{"compound": "BiSbTe5", "space_group": "Cm, no. 8", "system": "under uniaxial strain of -3% in the [010] direction", "method": "rVV10", "remark": "without LO-TO splitting", "highest-frequency Γ mode without LO–TO splitting [1/cm]": 163}
{"compound": "SnGe3Si8", "space_group": "P3m1, no. 156", "method": "PET-OMAD-S (machine-learned potential)", "remark": "without LO-TO splitting", "highest-frequency Γ mode without LO–TO splitting [1/cm]": 476}
{"compound": "Pb2Zn3S2Se3", "space_group": "R3m, no. 160", "system": "keeping the Hg2Zn3S2Se3 lattice", "method": "PET-OMAD-S (machine-learned potential)", "remark": "without LO-TO splitting", "highest-frequency Γ mode without LO–TO splitting [1/cm]": 341}
{"compound": "In3GaNAs3", "space_group": "Amm2, no. 38", "method": "hybrid DFT (HSE06)", "remark": "without LO-TO splitting", "highest-frequency Γ mode without LO–TO splitting [1/cm]": 454}
{"compound": "CaMg", "space_group": "Pm-3m, no. 221", "system": "keeping the CaZn lattice", "method": "DFT (PBEsol)", "remark": "without LO-TO splitting", "highest-frequency Γ mode without LO–TO splitting [1/cm]": 278}
{"compound": "La2PtPdP2", "space_group": "P-6m2", "system": "+1% biaxial strain in the (0001) plane", "method": "PET-OMat-S (machine-learned potential)", "remark": "without LO-TO splitting", "highest-frequency Γ mode without LO–TO splitting [1/cm]": 250}
{"compound": "In2AlAsSb2", "space_group": "P3m1, no. 156", "system": "+1% (0001) biaxial strain", "method": "DFT (r2SCAN)", "remark": "without LO-TO splitting", "highest-frequency Γ mode without LO–TO splitting [1/cm]": 343}
{"compound": "gamma′-tetranickel nitride", "system": "-0.8% (001) biaxial strain", "method": "PET-OMat-S (machine-learned potential)", "remark": "without LO-TO splitting", "highest-frequency Γ mode without LO–TO splitting [1/cm]": 588}
{"compound": "Ca2HgZnS4", "space_group": "R3m, no. 160", "method": "DFT (r2SCAN)", "remark": "without LO-TO splitting", "highest-frequency Γ mode without LO–TO splitting [1/cm]": 347}
{"compound": "CaNb2Pt2", "space_group": "I4/mmm, no. 139", "method": "DFT (PBEsol)", "remark": "without LO-TO splitting", "highest-frequency Γ mode without LO–TO splitting [1/cm]": 210}
{"compound": "Be3ZnSeTe3", "space_group": "Pm", "method": "MACE-MPA-0 (machine-learned potential)", "remark": "without LO-TO splitting", "highest-frequency Γ mode without LO–TO splitting [1/cm]": 531}
{"compound": "Ca4SnAs", "space_group": "P4/mmm, no. 123", "method": "BEEF-vdW", "remark": "without LO-TO splitting", "highest-frequency Γ mode without LO–TO splitting [1/cm]": 191}
{"compound": "YbPdAg4", "space_group": "F-43m, no. 216", "system": "keeping the YbPdCu4 lattice", "method": "DFT (r2SCAN)", "remark": "without LO-TO splitting", "highest-frequency Γ mode without LO–TO splitting [1/cm]": 459}
{"compound": "scandium disilicide", "space_group": "Cmcm, no. 63", "method": "hybrid DFT (HSE06)", "remark": "without LO-TO splitting", "highest-frequency Γ mode without LO–TO splitting [1/cm]": 452}
{"compound": "ZnHgSe2", "space_group": "Cm, no. 8", "method": "DFT (PBEsol)", "remark": "without LO-TO splitting", "highest-frequency Γ mode without LO–TO splitting [1/cm]": 209}
{"compound": "stannous iodide", "space_group": "C2/m, no. 12", "method": "r²SCAN+rVV10", "remark": "without LO-TO splitting", "highest-frequency Γ mode without LO–TO splitting [1/cm]": 135}
{"compound": "hexagonal MnCoGe", "space_group": "P63/mmc", "system": "+3% uniaxial strain along [11-20]", "method": "SevenNet-0 (machine-learned potential)", "remark": "without LO-TO splitting", "highest-frequency Γ mode without LO–TO splitting [1/cm]": 253}
{"compound": "titanium(II) selenide", "space_group": "P6_3/mmc, no. 194", "system": "under uniaxial strain of +1% in the [0001] direction", "method": "hybrid DFT (HSE06)", "remark": "without LO-TO splitting", "highest-frequency Γ mode without LO–TO splitting [1/cm]": 273}
{"compound": "MgCd4O5", "space_group": "I-4, no. 82", "system": "under uniaxial strain of -0.75% in the [001] direction", "method": "MACE-MPA-0 (machine-learned potential)", "remark": "without LO-TO splitting", "highest-frequency Γ mode without LO–TO splitting [1/cm]": 477}
{"compound": "ZrMoSi", "space_group": "Fmmm, no. 69", "method": "PET-OMAD-S (machine-learned potential)", "remark": "without LO-TO splitting", "highest-frequency Γ mode without LO–TO splitting [1/cm]": 419}
{"compound": "calcium metagermanate perovskite", "space_group": "Pnma, no. 62", "system": "-2.25% (100) biaxial strain", "method": "DFT (r2SCAN)", "remark": "without LO-TO splitting", "highest-frequency Γ mode without LO–TO splitting [1/cm]": 828}
{"compound": "MgO2", "space_group": "Pa-3", "system": "+3% uniaxial strain along [001], other dimensions held", "method": "DFT (r2SCAN)", "remark": "without LO-TO splitting", "highest-frequency Γ mode without LO–TO splitting [1/cm]": 893}
{"compound": "Rb3ClBr2", "space_group": "P-3m1, no. 164", "system": "0.5 GPa", "method": "DFT (LDA)", "remark": "without LO-TO splitting", "highest-frequency Γ mode without LO–TO splitting [1/cm]": 151}
{"compound": "Sr2ScO3H", "space_group": "I4mm, no. 107", "method": "DFT (r2SCAN)", "remark": "without LO-TO splitting", "highest-frequency Γ mode without LO–TO splitting [1/cm]": 1050}
{"compound": "VMo2CrO6", "space_group": "R3, no. 146", "system": "6 GPa", "method": "DFT (r2SCAN)", "remark": "without LO-TO splitting", "highest-frequency Γ mode without LO–TO splitting [1/cm]": 704}
{"compound": "ScPdP", "space_group": "F-43m", "method": "PET-OMat-S (machine-learned potential)", "remark": "without LO-TO splitting", "highest-frequency Γ mode without LO–TO splitting [1/cm]": 248}
{"compound": "PbGe3Si", "space_group": "Imm2, no. 44", "system": "under uniaxial strain of +1.5% in the [010] direction", "method": "DFT (r2SCAN)", "remark": "without LO-TO splitting", "highest-frequency Γ mode without LO–TO splitting [1/cm]": 421}
{"compound": "ZrCuPdAu", "space_group": "Pmmm", "method": "DFT (PBEsol)", "remark": "without LO-TO splitting", "highest-frequency Γ mode without LO–TO splitting [1/cm]": 180}
{"compound": "Ti2RhPtZn2", "space_group": "P-6m2", "method": "DFT (r2SCAN)", "remark": "without LO-TO splitting", "highest-frequency Γ mode without LO–TO splitting [1/cm]": 286}
{"compound": "Sc3Ni2Hg", "space_group": "P4/mmm", "system": "on the lattice of Sc3Ni2Zn", "method": "DFT (r2SCAN)", "remark": "without LO-TO splitting", "highest-frequency Γ mode without LO–TO splitting [1/cm]": 308}
{"compound": "Bi2Ge2O7", "space_group": "C2/m, no. 12", "system": "12 GPa", "method": "DFT (r2SCAN)", "remark": "without LO-TO splitting", "highest-frequency Γ mode without LO–TO splitting [1/cm]": 892}
{"compound": "Sc4Au3In", "space_group": "R-3m, no. 166", "system": "3 GPa", "method": "HISS", "remark": "without LO-TO splitting", "highest-frequency Γ mode without LO–TO splitting [1/cm]": 239}